First-principles data

## underdense amorphous InGaZnO4 of density 5.53 g/cm³, O atom (neighbours Ga at 1.81 Å (which has 4 O), Ga at 1.88 Å (4 O), In at 2.18 Å (4 O); 3.3 Å from the defect) at an O vacancy holding one H (charge 0; as H on metal; the missing O was bonded to 2 In and 1 Zn; nearest metals In at 1.9 Å, In at 2.3 Å, Zn at 2.4 Å, In at 3.2 Å and Zn at 3.3 Å)
LAK on r2SCAN geometries results
remark: not checked against measurements; a learned potential made the glass; this form is never the stable one in HSE06
¹⁷O a_iso: -58.2 MHz
¹⁷O HFC tensor principal value of least magnitude: -51.5 MHz
intermediate-magnitude principal component of the oxygen-17 hyperfine interaction: -51.6 MHz
largest-magnitude principal component of the oxygen-17 hyperfine interaction: -71.4 MHz